Simulation summary

HSE06 on r2SCAN geometries gives an O atom (bonded to 1 Ga and 3 Zn at 1.85 to 2.13 Å) in amorphous GaZnO_x (Ga/Zn = 2/1) (defect-free, melt-quenched sample 6) (remark: such values missed their lab check; a learned potential made the glass) a NQCC C_Q for ¹⁷O of 2.91 MHz. HSE06 on r2SCAN geometries gives an O atom (bonded to 2 In and 2 Zn; 2.85 Å from the defect) (the lower in coupling of 2 such) at an O vacancy with one H 2.4 Å away (charge -1; as H on metal; the missing O was bonded to 1 In and 2 Zn; the metals nearest to the vacant site are Zn at 1.5 Å, Zn at 1.6 Å, In at 2.4 Å, Zn at 2.8 Å and Zn at 2.9 Å) in a-In–Ga–Zn–O with cation ratio In:Ga:Zn = 5:1:6 (remark: such values missed their lab check; a learned potential made the glass; it may ionize in a larger cell; metals trap two of the electrons, and in HSE06 such forms are almost never as stable as charge +1) a NQCC C_Q for ¹⁷O of -3.57 MHz. HSE06 on r2SCAN geometries gives an O atom (bonded to 1 Ga and 3 Zn; 2.85 Å from the defect) at interstitial H (charge +1; as a hydroxyl; nearest metals Zn at 2.3 Å, Ga at 2.5 Å, Ga at 2.6 Å, In at 2.6 Å and In at 2.9 Å) in amorphous In-Ga-Zn oxide (In:Ga:Zn = 2:1:3) (remark: such values missed their lab check; a learned potential made the glass) a NQCC C_Q for ¹⁷O of -2.94 MHz. r2SCAN gives an O atom (bonded to 2 Ga and 1 Zn; 3.86 Å from the defect) at interstitial H (charge -1; as a hydroxyl; nearest metals Zn at 2.4 Å, In at 2.6 Å, Ga at 2.6 Å, Ga at 2.6 Å and Zn at 2.7 Å) in amorphous In-Ga-Zn oxide (In:Ga:Zn = 1:3:6) (remark: such values missed their lab check; a learned potential made the glass; metals trap two of the electrons, and in HSE06 such forms are almost never as stable as charge +1) a NQCC C_Q for ¹⁷O of 5.24 MHz and an EFG asymmetry parameter η of 0.19. HSE06 on r2SCAN geometries predicts that an O atom (bonded to 1 In, 2 Ga and 1 Zn at 1.90 to 2.19 Å) in a-In–Ga–Zn–O with cation ratio In:Ga:Zn = 1:2:1 (defect-free, melt-quenched sample 8) (remark: such values missed their lab check; a learned potential made the glass) has a NQCC C_Q for ¹⁷O of -1.21 MHz. HSE06 on r2SCAN geometries gives an O atom (bonded to 1 In and 2 Ga; 3.82 Å from the defect) at an O vacancy holding two H (charge +2; as one H on metal and a hydroxyl; the missing O was bonded to 1 In and 2 Ga; nearest metals Ga at 1.8 Å, Ga at 1.9 Å, In at 2.5 Å, Ga at 3.2 Å and Ga at 3.6 Å) in amorphous In-Ga oxide (In:Ga = 1:5) (remark: such values missed their lab check; a learned potential made the glass) a NQCC C_Q for ¹⁷O of 5.37 MHz. r2SCAN predicts that an O atom (bonded to 3 Ga; 2.07 Å from the defect) at an O vacancy (charge 0; the missing O was bonded to 3 Ga; nearest metals Ga at 1.5 Å, Ga at 1.6 Å, Ga at 2.3 Å, Ga at 3.4 Å and Ga at 3.4 Å) in amorphous Ga-Zn oxide (Ga:Zn = 5:1) (remark: such values missed their lab check; a learned potential made the glass) has a NQCC C_Q for ¹⁷O of 5.78 MHz and an EFG asymmetry parameter η of 0.71. r2SCAN gives an O atom (bonded to 3 Ga; 3.66 Å from the defect) at an O vacancy (charge 0; the missing O was bonded to 3 Ga; nearest metals Ga at 2.1 Å, Ga at 2.1 Å, Ga at 2.3 Å, Ga at 3.0 Å and Ga at 3.2 Å) in non-crystalline Ga$_{2}$O$_{3}$ (remark: such values missed their lab check; a learned potential made the glass) a NQCC C_Q for ¹⁷O of 5.60 MHz and an EFG asymmetry parameter η of 0.44.